Calculated properties

Task: estimate the rev-vdW-DF2 result for the band of the Si-O stretch of OH bonded to Si (mixed with the bend of OH bonded to Si; motion of the slab's own bonds; 9 modes per cell) at the reacting site before the step O-H* + Si(nPr)(OMe)3 → O-Si(nPr)(OMe)2* + MeOH on (101)-oriented alpha-cristobalite SiO2 with 4.9 Q3 Si-OH surface sites per nm² (1.6 nm² cell).
Answer: mean length of the bonds involved in the stretch 1.645 Å